r2SCAN predicts that the C-Cl pair (interstitial C and Cl on Mo's site) in Mo (space group Im-3m) (108-site supercell) (remark: not checked against measurements; the interaction reaches far, so further shells and periodic images may matter; only an order of magnitude, with no vibrational entropy) has a base-10 logarithm of the mass-action constant for pair formation at 100 °C (dilute solution, concentrations per host atom) of 11.7 and a base-10 logarithm of the mass-action constant for pair formation at 400 °C (dilute solution, concentrations per host atom) of 6.3.